Calculated properties

AlAs6Ga3In2 (space group Cm) / HSE06 hybrid DFT (remark: doubtful: it includes the strain energy of another functional's geometry) / mixing energy relative to InGaAs2 and AlGaAs2 in the Cm structure: 8.426 meV per atom